We ran r2SCAN on HSE06 geometries on a defect pair of tin incorporated on the silicon sublattice and an interstitial copper atom in alpha-quartz silicon dioxide [P3_221] (charge +2, spin 1/2, about C1 symmetry, nucleus: O with 2 Si at 1.65 to 1.67 Å and 1 Cu at 2.22 Å, 2.22 Å from the atom with the most spin) and found that its spin density integrated over the atom's Voronoi cell is 0.043 electrons.